Q: What does transition-state theory on HSE06-D3(BJ)//r2SCAN+rVV10 give for HfCl4 adsorbed on a full inhibitor layer of CF3COOH (bound by CF3COOH + NH2* → C2O2F3* + NH3; 3.4 per nm²), less one molecule per cell, on amorphous Si3N4 with 4.3 NH2 and 4.3 NH per nm² (1.16 nm² cell, gas at 10 Pa) (remark: not checked against measurements; one patch of a glass that a learned potential made; the slab has a lower form; with estimated vibrations)?
A: The log10 of the equilibrium fractional coverage by the intact molecule, ignoring reactions (250 °C) is -3.7.

Task: estimate the transition-state theory on optB88-vdW//r2SCAN+rVV10 result for HfCl4 adsorbed on a full inhibitor layer of methanesulfonic acid (bound by MeSO3H → CH3SO3* + ½ H2; 5.4 per nm²), less one molecule per cell, on pristine Cu(111) (1.48 nm² surface unit cell, gas-phase pressure of 10 Pa) (remark: not checked against measurements; the inhibitors move aside, over an unknown barrier; the reference layer relaxed to a lower form; with estimated vibrations).
Answer: log10 of the equilibrium fractional coverage by the intact molecule, ignoring reactions (250 °C) 0.0

Task: estimate the transition-state theory on optB88-vdW//r2SCAN+rVV10 result for HfCl4 adsorbed on a full inhibitor layer of trimethoxy(propyl)silane (bound by Si(nPr)(OMe)3 + H* → SiC5H13O2* + CH4O; 2.3 per nm²) on hydroxylated monoclinic ZrO2(-111), with 4.5 bridging OH per nm² (1.33 nm² cell, gas at 10 Pa) (remark: not checked against measurements; with estimated vibrations).
Answer: log10 of the equilibrium fractional coverage by the intact molecule, ignoring reactions (250 °C) -9.1

Task: estimate the transition-state theory on rev-vdW-DF2//r2SCAN+rVV10 result for GaCl3 adsorbed on amorphous SiO₂ surface with an OH density of 4.1 nm⁻² (1.45 nm² surface unit cell, gas-phase pressure of 10 Pa) (remark: not checked against measurements; one patch of a glass that a learned potential made; the slab has a lower form).
Answer: log10 of the equilibrium fractional coverage by the intact molecule, ignoring reactions (250 °C) -2.6

Task: estimate the transition-state theory on rev-vdW-DF2//r2SCAN+rVV10 result for MoCl5 adsorbed on a full inhibitor layer of hexanethiol (bound by HexSH + OH* → C6H13S* + H2O; 4.5 per nm²) on amorphous Al₂O₃ surface with an OH density of 7.2 nm⁻² (1.11 nm² surface unit cell, gas-phase pressure of 10 Pa) (remark: not checked against measurements; one patch of a glass that a learned potential made; the adsorbed precursor has a lower state, perhaps behind a barrier; the slab has a lower form; with estimated vibrations).
Answer: log10 of the equilibrium fractional coverage by the intact molecule, ignoring reactions (400 °C) -9.8

Q: What does transition-state theory on optB88-vdW//r2SCAN+rVV10 give for MoCl5 adsorbed on a full inhibitor layer of aniline (bound by aniline → C6H6N* + ½ H2; 2.0 per nm²), less one molecule per cell, on pristine Co(0001) (1.47 nm² surface unit cell, gas-phase pressure of 10 Pa) (remark: not checked against measurements; its electronic state is in doubt; with estimated vibrations)?
A: The log10 of the equilibrium fractional coverage by the intact molecule, ignoring reactions (400 °C) is 0.0.

Q: What does transition-state theory on r2SCAN+rVV10 give for trichloro(cyclopentadienyl)hafnium adsorbed on a full inhibitor layer of (dimethylamino)trimethylsilane (bound by SiMe3(NMe2) → SiC5H14N* + ½ H2; 1.9 per nm²), less one molecule per cell, on pristine Ru(0001) (1.57 nm² surface unit cell, gas-phase pressure of 10 Pa) (remark: not checked against measurements; with estimated vibrations)?
A: The log10 of the equilibrium fractional coverage by the intact molecule, ignoring reactions (250 °C) is 0.0.

Q: What does transition-state theory on optB88-vdW//r2SCAN+rVV10 give for MoF6 adsorbed on TiN(111) with a full monolayer of O at the next-layer N lattice sites and 1/3 ML H bonded to O (0.93 nm² surface unit cell, gas-phase pressure of 10 Pa) (remark: not checked against measurements; includes a rearrangement of the surface)?
A: The log10 of the equilibrium fractional coverage by the intact molecule, ignoring reactions (250 °C) is 0.0.

Task: estimate the transition-state theory on HSE06-D3(BJ)//r2SCAN+rVV10 result for tricarbonyl(trimethylenemethane)ruthenium adsorbed on a full inhibitor layer of butanethiol (bound by BuSH + OH* → C4H9S* + H2O; 5.6 per nm²) on Cu₂O(100) with 5.6×10¹⁴ cm⁻² bridging OH (copper native oxide model) (1.43 nm² surface unit cell, gas-phase pressure of 10 Pa) (remark: not checked against measurements; with estimated vibrations).
Answer: log10 of the equilibrium fractional coverage by the intact molecule, ignoring reactions (250 °C) -10.9

Q: What does transition-state theory on r2SCAN+rVV10 give for tetrakis(dimethylamido)zirconium adsorbed on a full inhibitor layer of acetylacetone (enol) (bound by Hacac → C5H7O2* + ½ H2; 2.7 per nm²) on pristine W(110) (1.48 nm² surface unit cell, gas-phase pressure of 10 Pa) (remark: not checked against measurements; with estimated vibrations)?
A: The log10 of the equilibrium fractional coverage by the intact molecule, ignoring reactions (250 °C) is -8.3.

Task: estimate the transition-state theory on optB88-vdW//r2SCAN+rVV10 result for H2 adsorbed on a full inhibitor layer of aniline (bound by aniline + OH* → C6H6N* + H2O; 4.2 per nm²) on amorphous HfO₂ surface with an OH density of 6.7 nm⁻² (1.19 nm² surface unit cell, gas-phase pressure of 10 Pa) (remark: r2SCAN+rVV10 missed its lab check on layers' densities and losses; one patch of a glass that a learned potential made).
Answer: log10 of the equilibrium fractional coverage by the intact molecule, ignoring reactions (250 °C) -9.6

Q: What does transition-state theory on optB88-vdW//r2SCAN+rVV10 give for bis(ethylcyclopentadienyl)ruthenium adsorbed on a full inhibitor layer of (dimethylamino)trimethylsilane (bound by SiMe3(NMe2) + H* → SiC3H9* + C2H7N; 3.4 per nm²) on amorphous TiO₂ surface with an OH density of 4.1 nm⁻² (1.46 nm² surface unit cell, gas-phase pressure of 10 Pa) (remark: not checked against measurements; one patch of a glass that a learned potential made; with estimated vibrations)?
A: The log10 of the equilibrium fractional coverage by the intact molecule, ignoring reactions (250 °C) is -5.9.